With r²SCAN, we obtain for cubic Na15Pb4 in I-43d, #220 a free-carrier plasma frequency of 1.01 eV, a square root of the mean-square Fermi velocity of 1.60 ×10⁵ m/s, a figure of merit ρ0λ of 86.1 ×10⁻¹⁶ Ω m² and a current spin polarization of -74 %. With r²SCAN, we obtain for cubic PrTl in Pm-3m, #221 a N(EF) including spin-orbit coupling of 0.62 per eV per atom. Calculations on trigonal CsMnFeCl6 in P312, #149 with r2SCAN+U+rVV10 yield a first-neighbor distance r(Fe–Cl) of 2.40 angstrom, a first-neighbor distance r(Mn–Cl) of 2.52 angstrom and a first-neighbor distance r(Cs–Cl) of 3.42 angstrom. Calculations on V4Mo3Al in P4/mmm with r²SCAN yield a bulk resistivity times mean free path along the axis where the product is largest of 15.7 ×10⁻¹⁶ Ω m². Calculations on NaCmI4 in P-1 with r2SCAN+rVV10 yield a calculated electronic band gap of 2.50 eV. With r2SCAN+U, we obtain for monoclinic CrP2O7 in P21/c, #14 a mh* (5° from a*) of 6.1 m0, a mh* (5° from c) of 6.7 m0 and a hole effective mass along b of 10 m0. Calculations on Nb2Ru5Ir in Pbam with r²SCAN yield a real part of the relative permittivity at 633 nm of 3.0 and an optical dielectric constant (imaginary part, 633 nm) of 30. Calculations on cubic Tl2UZrO6 in Fm-3m, #225 with r²SCAN yield a volume per atom of 15.1 Å³ per atom. Calculations on orthorhombic LaMg10Zn2 in Fmmm, #69 with r²SCAN yield a density of electronic states at εF of 0.34 per eV per atom. With r²SCAN, we obtain for tetragonal Pt5ZnGe in P4/mmm, #123 a free-carrier plasma frequency of 5.28 eV, a square root of the mean-square Fermi velocity of 5.31 ×10⁵ m/s, a figure of merit ρ0λ of 10.5 ×10⁻¹⁶ Ω m², a smallest intraband plasma frequency of 4.79 eV, a maximum Drude plasma frequency of 5.50 eV and a resistivity–mean free path product along the best axis of 9.95 ×10⁻¹⁶ Ω m². With r²SCAN, we obtain for monoclinic Y2Zn6Al in C2/m, #12 a bulk resistivity times mean free path along the axis where the product is largest of 15.9 ×10⁻¹⁶ Ω m². With r2SCAN+rVV10, we obtain for orthorhombic La3Bi7 in Cmmm, #65 a heat of formation of -0.74 eV/atom. With r²SCAN, we obtain for Ca3NpHf2N6 in C2/m a volume per atom of 13.7 Å³ per atom. With r2SCAN+rVV10, we obtain for monoclinic Ti2NbS6 in C2/m, #12 a n(Ti 3d) per atom summed over filled states of 2.7, a n(Nb 4d) per atom summed over filled states of 3.9, a n(S 3p) per atom summed over filled states of 4.5 and an occupied S 3p band center relative to the Fermi level of -3.42 eV. Calculations on tetragonal V2CrCo in P4/mmm, #123 with r²SCAN yield a free-carrier plasma frequency of 4.67 eV, a square root of the mean-square Fermi velocity of 3.62 ×10⁵ m/s, a figure of merit ρ0λ of 9.43 ×10⁻¹⁶ Ω m², a smallest intraband plasma frequency of 4.50 eV, a maximum Drude plasma frequency of 5.00 eV and a resistivity–mean free path product along the best axis of 7.78 ×10⁻¹⁶ Ω m². Calculations on tetragonal LaRhCuGa2 in P4/nmm, #129 with r²SCAN yield an average Bader volume per La atom of 21.6 Å^3, an average Bader volume per Rh atom of 22.4 Å^3, an average Bader volume per Cu atom of 16.4 Å^3 and an average Bader volume per Ga atom of 16.5 Å^3.